First-principles data

r2SCAN run on V₆MnGe in P4/mmm, #123 finished: magnetization M = 0.09 Bohr magnetons per atom
r2SCAN+rVV10 run on In₄Bi₃As in P-43m, #215 finished: magnetization M = 0.00 Bohr magnetons per atom
r2SCAN+rVV10 run on In₄SbTe₃ in Pm-3m, #221 finished: magnetization M = 0.00 Bohr magnetons per atom
r2SCAN run on La2RuAu in Amm2 finished: magnetization M = 0.00 Bohr magnetons per atom